DFT results

Crystal, Space group, Case, Method, Θ_D (elastic) [K]
platinum silicide (PtSi), C2/m, -, r2SCAN, 238.4
HfGeO4, I-4m2, -, r2SCAN, 437.3
Sr2MgSe3, P-3m1, lattice fixed to that of Sr2MgS3, r2SCAN, 321.9
ZnY2GeN4, I-42m, -, vdW-DF2, 343.5
Ag2Cu7, Immm, -, PBEsol, 280.9
Ba4SbTe2I, I4/mmm, -, PBEsol, 167.3
NbCu2, I4/mmm, -, SG4, 364.9
MgNi2Al, P4/mmm, -, r2SCAN, 453.9
Pb3Sn2ZnS6, C2/m, -, r2SCAN, 189.6
Ag2AlGaSSe3, P1, -, PBEsol, 214.8
Pd2CuSn, P4/mmm, -, PBEsol, 300.5
Ta2Pd2GeSi, Pmc21, -, r2SCAN, 337.1